HSE predicts that CuGeAsS (R3m) has a calculated direct band gap of 0.39 eV and a calculated E_gap with SO coupling of 0.39 eV.
r²SCAN gives Sc2InN (P63/mmc) a net magnetization of 0.00 Bohr magnetons per atom.